Calculations on the bismuth ruthenium oxide Bi5Ru2O12 in C2/m (j: 0.9, double counting: following, bands: r2scan, kelvin: 600) with r²SCAN+DMFT at 600 K with J = 0.9 eV, paramagnetic, with an assumed rate for phonons (remark: sensitive to the assumed scattering) yield a S(600 K) from paramagnetic DMFT of -64.8 uV/K. Calculations on the manganese boride MnB in Cmcm with r²SCAN+DMFT at 600 K with a fixed double counting, paramagnetic, with an assumed rate for phonons yield a S(600 K) from paramagnetic DMFT of 5 uV/K.